YMn2PN (Cmcm); DFT (LDA); density of states within about 0.2 eV of the Fermi energy: 0.790 states/eV per atom; spin polarization ratio near the Fermi energy: 20.99 %; largest on-site spin moment: 2.004 Bohr magnetons
CuSrLiF6 (No. 149); hybrid DFT (HSE06); computed maximum gap around the Fermi energy: 4.733 eV; computed energy gap between occupied and unoccupied states: 4.181 eV; largest on-site spin moment: 1.313 Bohr magnetons
GaYI (No. 164), atomically thin sheet, 2-layer; r2SCAN+D3(BJ); cleaving energy: 0.25 J m⁻²
Ni9Fe2Cr (No. 123), neutral Ni-site vacancy (site 3 of 4), 48-atom supercell, elemental reference states; TM (remark: doubtful: it includes the strain energy of another functional's geometry); E_f: 2.17 eV
KRbI2O6 (No. 6), neutral O-site vacancy (1-fold site), supercell of 30 atoms; hybrid DFT (HSE06); computed maximum gap around the Fermi energy: 3.285 eV; computed energy gap between occupied and unoccupied states: 3.285 eV
ordered Ga0.5Al0.5As (No. 156), neutral As-site vacancy (site 5 of 6), 48-atom supercell, elemental reference states; DFT (PBEsol) (remark: doubtful); E_f: 3.68 eV
ordered Hf0.875Ti0.125C (No. 123), substitutional B on the C site (site 1 of 4), 1-in-16 replacement; r2SCAN+SOC (remark: doubtful: it includes the strain energy of another functional's geometry); substitution energy: 1.42 eV
ZrCu2Sn (P63/mmc), (10-10) surface, 7.4 Å film; DFT (r2SCAN); mean nearest-neighbor separation: 2.555 Å; film thickness (nucleus to nucleus): 6.144 Å; shortest interatomic distance: 2.393 Å
CuAg9(1 1 0) (No. 83), film 13.5 angstroms in thickness; SCAN+rVV10 (remark: doubtful: it includes the strain energy of another functional's geometry); surface energy σ: 1.40 J m⁻²
CuNiCo2(11-20) (No. 156), film 4.9 angstroms in thickness; hybrid DFT (HSE06); magnetization M: 1.14 μB per atom
NbTa2TiC4 (No. 99), substitutional Mo on the Ta site (site 1 of 2), 1-in-8 replacement; DFT (r2SCAN); density of states within about 0.4 eV of the Fermi energy: 0.311 states/eV per atom
NiPt2Ta (No. 59), substitutional Ti on the Ta site, 1-in-8 replacement; DFT (r2SCAN); density of states within about 0.4 eV of the Fermi energy: 0.546 states/eV per atom
germanium(II) oxide, substitutional As on the O site in a sheet, 25% As-doped; DFT (PBEsol); computed energy gap between occupied and unoccupied states: 0.000 eV
NbWMn4 (F-43m), Mo substituting for W, 1 in 4; DFT (PBEsol); substitution energy: 0.06 eV
AgBi3O4Br2 (Amm2), (110) surface, 5.9 Å film; hybrid DFT (HSE06); computed VBM–CBM gap: 3.13 eV
RuCu5 (C2/m), (100) surface, 11.5 Å film; PET-OMAD-S (machine-learned potential); surface energy σ: 1.83 J m⁻²
InAg3Ba (No. 107); DFT (PBEsol); formation energy from the elements: -0.20 eV per atom
ordered SrSe0.8Te0.2 (No. 87), substitutional S on the Se site, 1-in-16 replacement; vdW-DF3-opt2; computed maximum gap around the Fermi energy: 2.104 eV; computed energy gap between occupied and unoccupied states: 2.104 eV
AlWTi2 (No. 123), neutral Al-on-W antisite, supercell of 32 atoms; r2SCAN+SOC; density of states within about 0.4 eV of the Fermi energy: 0.597 states/eV per atom
Mo17NbC9 (No. 8); DFT (r2SCAN); lattice parameter along the a axis: 10.89 Å; lattice constant b: 9.046 Å; cell length c: 7.056 Å
ordered Sr0.75Ca0.25Al2 (No. 160), substitutional K on the Sr site (next to 12 Al, 3 Ca and 1 Sr), 1-in-12 replacement; DFT (PBEsol); density of states within about 0.4 eV of the Fermi energy: 0.538 states/eV per atom
In2GaP2As (Cm); DFT (PBEsol); lowest zone-center optical phonon frequency (negative if imaginary): 57.30 1/cm
Pb8Sn2S8TeSe (Amm2); DFT (r2SCAN); cell volume per atom: 27.6 A^3/atom
Ti4S6TeSe (Cm); HSE06+D3(BJ); computed VBM–CBM gap: 0.00 eV